CCSD(T)//ωB97X-D3(BJ) gives gaseous TaCl4 (name: tantalum tetrachloride) (remark: not checked against measurements; a ground state's spin is unsure) an EA (adiabatic) of 1.82 eV and a first VDE of the corresponding monoanion of 2.25 eV.

DFT (PBEsol) predicts that W-site Al in the W(110)/a-SiO$_2$/W(110) junction enriched in O by 1.8 atoms/nm² (in the interfacial atomic layer of the electrode at interface 1, 2 O and 8 W nearest neighbours, areal density 8.8×10¹³ cm⁻²) (remark: one site in one model; not checked against measurements) has a formation energy at the electrode's Fermi level (against fcc Al and bcc W) of -0.61 eV.

scalar-relativistic Hartree-Fock gives the isolated neutral Nb–La diatomic system (lowest-energy state found, with respect to the isolated atoms) (remark: not checked against measurements) a pair interaction energy at an interatomic distance of 1.4 Å of 52.71 eV, a pair interaction energy at an interatomic distance of 1.5 Å of 34.39 eV, a pair interaction energy at an interatomic distance of 1.6 Å of 22.30 eV, a pair interaction energy at an interatomic distance of 1.8 Å of 9.185 eV, a pair interaction energy at an interatomic distance of 2 Å of 3.744 eV and a pair interaction energy at an interatomic distance of 2.2 Å of 1.581 eV.

harmonic transition-state theory on r²SCAN+rVV10//rev-vdW-DF2 predicts that the splitting of an adsorbed H$_2$ molecule into 2 H adatoms on F-precovered Mo(321), F coverage 10.8 nm⁻² (surface cell area 1.11 nm²) (remark: the same calculation in rev-vdW-DF2 missed its lab check on clean surfaces' barriers) has a log10(k$_1$/s⁻¹), forward step, T = 200 °C of 7.4, a log10(k$_1$/s⁻¹), forward step, T = 300 °C of 7.8, a log10(k$_1$/s⁻¹), forward step, T = 400 °C of 8.1, a log10(k$_{rev}$/s⁻¹) at 300 °C, per site at unit coverages of 5.6 and a log10(reaction probability per collision from the gas) at 300 °C, site blocking by the layer ignored of -4.0.

PBEsol on r²SCAN geometries predicts that the extrinsic stacking fault (ESF) on (0001) in InP in P6$_3$mc, No. 186 (remark: not checked against measurements) has a fault energy per unit area of -32.3 mJ/m².

scalar-relativistic CCSD(T) predicts that the isolated neutral Ar–Rh diatomic system (lowest-energy state found, with respect to the isolated atoms) (remark: not checked against measurements) has a pair interaction energy at an interatomic distance of 1.3 Å of 30.79 eV, a pair interaction energy at an interatomic distance of 1.4 Å of 20.25 eV, a pair interaction energy at an interatomic distance of 1.5 Å of 13.26 eV, a pair interaction energy at an interatomic distance of 1.6 Å of 8.617 eV, a pair interaction energy at an interatomic distance of 1.8 Å of 3.293 eV and a pair interaction energy at an interatomic distance of 2 Å of 1.448 eV.

optB88-vdW//rev-vdW-DF2 predicts that the reaction NH3* + Cl* → NH2* + HCl* on Al-terminated Al3Ti(110) (remark: not checked against measurements) has a reaction energy for separately adsorbed reactants and products of 0.93 eV.

HSE06 ΔSCF on r²SCAN+rVV10 geometries predicts that a C atom (in a molecule with no bond to the surface; bonded to 2 C and Si) of intact adsorbed SiPh(OMe)3 on amorphous SiO2 with 4.1 OH per nm² (coverage 0.69 per nm²) (remark: not checked against measurements; one small patch, and a learned potential made the glass; the surface is metastable, as it has a lower form) has a core-level C 1s binding-energy shift (relative to C bonded to 2 C and Si in gaseous SiPh(OMe)3) of -0.20 eV.

ωB97M-V//ωB97X-D3(BJ) gives the gas-phase protolysis WOF4 + HCl → WOClF3 + HF (remark: this method missed its lab check on transition metals' reaction enthalpies) a ΔH$_{rxn}$ at 298 K of 29.2 kJ mol⁻¹, a molar Gibbs energy change on reaction at 100 °C and a pressure of 1 bar of 25.8 kJ mol⁻¹, a molar Gibbs energy change on reaction at 200 °C and a pressure of 1 bar of 24.9 kJ mol⁻¹, a molar Gibbs energy change on reaction at 300 °C and a pressure of 1 bar of 23.9 kJ mol⁻¹ and a molar Gibbs energy change on reaction at 400 °C and a pressure of 1 bar of 23.0 kJ mol⁻¹.

CCSD(T)//PBE0-D3(BJ) gives the gas-phase reaction Sn(MeCp)2 → Sn(MeCp) + MeCp (remark: not checked against measurements) a bond dissociation enthalpy (BDE) at 298 K of 270.7 kJ mol⁻¹.

RPBE gives grain-boundary Ti in fcc Al, S11 (113)[1$\bar{1}$0] symmetric tilt boundary (solute concentration at the boundary of 1 atom/0.93 nm²) (remark: only its sign in r2SCAN was checked against measurements; may depend on the cell's size) an effect of solute on work of separation, per solute atom, Rice-Wang (positive = cohesion-enhancing, negative = embrittling), ground-state solute site on either fracture surface of 0.05 eV.

HSE06 hybrid DFT gives Mo replacing Hf in m-HfO$_2$ a d$_{NN}$(Mo–O) at q = +2 of 1.82 angstrom, an off-center displacement of Mo (charge state +2) of 0.06 angstrom, a d$_{NN}$(Mo–O) at q = +1 of 1.88 angstrom, an off-center displacement of Mo (charge state +1) of 0.07 angstrom, a d$_{NN}$(Mo–O) at q = 0 of 2.01 angstrom and an off-center displacement of Mo (charge state 0) of 0.04 angstrom.

r2SCAN meta-GGA predicts that Ti at the Σ7 (321)[-111] symmetric tilt grain boundary in fcc Ir (one solute atom per 0.83 nm²) (remark: not checked against measurements) has an E$_{seg}$^FS (substitutional site in bulk Ir → most stable site on either fracture surface, negative = bound) of -0.37 eV.

HSE06 hybrid DFT predicts that N_O in amorphous In-Ga-Zn-O (In:Ga:Zn = 1:1:2) (mean over 3 sites with 1 In + 1 Ga + 2 Zn around the replaced O) (remark: a learned potential made the glass; not checked against measurements, and a related check on crystals missed) has a (+1/-1) level relative to the valence band maximum of 1.22 eV.

B2GP-PLYP-D3(BJ)//ωB97X-D3(BJ) gives gas-phase negative ion formation via e⁻ + RhOF → RhF + O⁻ (remark: not checked against measurements) a reaction threshold energy from thermochemistry at 0 K of 2.96 eV.

r²SCAN+rVV10 predicts that Co_5 cluster on the clean Ti-terminated TiN(111) surface (lowest-energy isomer identified, without surface reaction) (remark: this method missed its lab check; the slab's magnetism may be an artefact; the reference is hcp Co, though this method puts fcc lower) has an energy per metal atom referenced to the bulk phase of the metal of 0.35 eV.

PBEsol (partly with r²SCAN force constants) + T-matrix and Boltzmann transport gives Ca replacing In in InAs (charge state -1, free-carrier scattering neglected) (remark: the same calculation in r2SCAN missed its lab check on dopants that give free carriers; the defect's scattering is probably a little low; the host's gap nearly or wholly closes in this functional) a lattice thermal conductivity at 300 K for a defect concentration of 1 × 10¹⁷ cm⁻³ of 20.7 W/(m·K), a phononic thermal conductivity at 300 K with 1 × 10¹⁸ defects per cubic centimeter of 20.1 W/(m·K), a lattice thermal conductivity κ$_l$ (300 K, 1e19 defects/cm³) of 16.4 W/(m·K), a lattice contribution to the thermal conductivity at 300 K with 1 × 10²⁰ defects per cm³ of 9.56 W/(m·K) and a κ$_{ph}$ (T = 300 K, n$_{def}$ = 1 × 10²¹ cm⁻³) of 4.28 W/(m·K).

HSE06 (relaxed in HSE06) + transition-state theory with r²SCAN prefactors predicts that H$_2$ as a molecular interstitial in an amorphous oxide with cation composition In:Ga = 2:1 (averaged over sites neighbouring voids) (remark: a learned potential made the glass; not checked against measurements) has a common logarithm of the H$_2$ jump rate over the lowest barrier, per second, 100 °C, charge state 0 of -4.2, a common logarithm of the H$_2$ jump rate over the lowest barrier, per second, 250 °C, charge state 0 of 0.6 and a common logarithm of the H$_2$ jump rate over the lowest barrier, per second, 400 °C, charge state 0 of 3.2.

RPBE gives a surface Zr vacancy on Al/Zr-terminated ZrAl(111) (CrB structure) (ideal surface with the energetically preferred termination) (remark: not checked against measurements; its lowest form is Al vacancy plus Al on Zr's site; uses lower magnetic states in which it wasn't relaxed) an effective formation energy with chemical potentials set by the stoichiometric bulk crystal at 300 °C of 0.77 eV.

r²SCAN with HSE06 band edges gives Cd on C's site in 4H-SiC in P63mc (on the 2b site with 4 Si neighbours at a mean 1.88 Å) (remark: such peaks were too low in GaN) a luminescence band maximum for radiative capture of an electron by the defect with charge +2 of 1.37 eV.

a collision-limit estimate on ωB97M(2)//PBE0-D3(BJ) predicts that the gas-phase reaction BiMe2(tBu) → BiMe2 + tBu (remark: not checked against measurements) has a log10 of the upper limit to the high-pressure-limit rate constant (s⁻¹) at 200 °C of -1.3, a log10 of the upper limit to the high-pressure-limit rate constant (s⁻¹) at 300 °C of 2.3 and a log10 of the upper limit to the high-pressure-limit rate constant (s⁻¹) at 400 °C of 4.9.

r²SCAN-D4//ωB97X-D3(BJ) gives the Mo(CH$_3$)I$_3$···Al(CH$_3$)$_2$I product complex formed by gas-phase ligand exchange between MoI$_4$ and Al(CH$_3$)$_3$ (triplet electronic state) (remark: not checked against measurements) a 298 K enthalpy referenced to the isolated reactants of -81.4 kJ mol⁻¹.

ωB97M-V//ωB97X-D3(BJ) gives the gas-phase DEA reaction ZrF$_4$(AsH$_3$) + e⁻ → ZrF$_3$(AsH$_3$)⁻ + F (remark: not checked against measurements) a reaction threshold energy from thermochemistry at 0 K of 6.04 eV.

HSE06//r²SCAN+rVV10 gives restructured a-Al$_2$O$_3$ with F after substituting 2 F for each of 0.9 O atoms per nm² (1.11 nm² surface cell) (remark: one patch of a glass that a learned potential made) an E$_v$ of the slab's upper half relative to E$_{vac}$ of -9.68 eV and a LUMO level of the upper half of the slab relative to vacuum of -3.12 eV.

rev-vdW-DF2 predicts that Br atom transfer from adsorbed SiBr$_2$I to the Si-terminated (112) surface of tetragonal WSi$_2$, leaving SiBrI* (remark: the saddle is mainly another motion than the bond's breaking) has a TS Si···Br distance (bond cleavage) of 2.46 angstrom, a modulus of the imaginary harmonic frequency of the transition structure on a rigid slab of 4 cm-1, a net Bader charge of the adsorbate at the transition state of -0.40 e and a change in forward activation energy on including zero-point energy of -0.02 eV.

r²SCAN + transition-state theory with a kT/h prefactor gives a regular Si-O bond near the interface of HfO2/SiO2 on Si0.75Ge0.25(001) strained to Si (0.5 Å into the amorphous SiO2 from interface 1, the upper (001) face of Si0.75Ge0.25 against SiO2, total charge 0, reaction: Si-O + H2 → Si-H + H-O) (remark: one path at one site in one model; may include a change elsewhere in the stack; the reactants have a lower arrangement; not checked against measurements) a log10(k$_{forward}$ [s⁻¹]), ZPE included, at 125 °C of -12.0 and a log10(k$_{forward}$ [s⁻¹]), ZPE included, at 400 °C of -1.6.

rev-vdW-DF2 on r²SCAN+rVV10 geometries predicts that one Zr atom on a perfect, vacancy-free 1H-MoSe$_2$ ML sheet (freestanding) (remark: not checked against measurements; a trap on the path costs more to leave; assumes that the spin changes freely) has a permeation barrier across the sheet, referenced to the landing site of 0.23 eV.

DFT (PBEsol) predicts that charge-compensated Ca-doped tetragonal HfO$_2$ (P42/nmc) with Ca on 3.12% of cation sites and vacancies on 1.56% of O sites (epitaxial constraint: polar phase (001), biaxial strain 0%, orientation of lowest energy for this phase, 1 SQS, Hf$_{31}$CaO$_{63}$) (remark: not checked against measurements) has a shortest pseudocubic lattice parameter of 5.021 angstrom, a middle pseudocubic lattice parameter of 5.058 angstrom and a pseudocubic long-axis length of 5.232 angstrom.

r²SCAN on r²SCAN+rVV10 geometries predicts that the reaction Hf-N + H2O → Hf-OH + H-N of one molecule with one Hf-N bond in a-Hf$_2$Si$_2$O$_5$N$_2$ (at one 2.17 Å bond picked as typical, with the attacked Hf bonded to 3 N and 5 O, and the leaving N to 1 Si and 3 Hf at angles of 90°, 109° and 125° to the bond) (remark: not checked against measurements; a learned potential made the glass; other bonds change too; the search is unsure in glasses with a metal) has a pre-reactive complex energy relative to the separated reactants (free molecule and empty glass) of -0.03 eV.

B2GP-PLYP-D3(BJ)//ωB97X-D3(BJ) gives the gas-phase electron-impact dissociative ionization Ru(OH)$_3$ + e⁻ → OH⁺ + Ru(OH)$_2$ + 2e⁻ (remark: not checked against measurements) a reaction threshold energy from thermochemistry at 0 K of 15.97 eV.

HSE06 on r²SCAN geometries predicts that an O atom (neighbours Zn at 1.97 Å (which has 4 O), In at 2.05 Å (5 O), In at 2.11 Å (6 O); 2.39 Å from the defect) at interstitial H (charge 0; as H on metal; nearest metals Zn at 1.8 Å, Zn at 1.8 Å, In at 2.9 Å, In at 3.0 Å and Zn at 3.2 Å) in amorphous In-Zn oxide (In:Zn = 1:1) (remark: a learned potential made the glass; the structure isn't a minimum in HSE06; this form is never the stable one in HSE06) has an integrated s spin density within the atom's PAW sphere of 0.004 electrons and a p-orbital spin population in the atom's PAW sphere of 0.137 electrons.

HSE06 (partly with r²SCAN force constants) + T-matrix and Boltzmann transport gives In replacing Al in zinc blende AlP (charge state 0, defect concentration 1×10²⁰ cm⁻³, T = 300 K, within the RTA) (remark: the same calculation in r2SCAN missed its lab check) a phonon frequency at 50% cumulative lattice thermal conductivity of 3.9 THz and a phonon mean free path at 50% cumulative thermal conductivity of 84 nm.